DFT results

[DFT-HSE06] In4SbAs3 [No. 215]: calculated band gap = 0.4 eV
[DFT-r2SCAN] PtIrSi2 [No. 31], (001)-plane biaxial strain: -1%: calculated band gap = 0.0 eV